DFT results

[r²SCAN] Ga10IrLa2 (I4/mmm, tetragonal): interband imaginary permittivity ε″ at 3 eV = 17, interband imaginary permittivity ε″ at 5 eV = 8.6